Calculated properties

* VBrCl (Cm), at 2 GPa: LDA largest spin moment on one atom 2.295 μB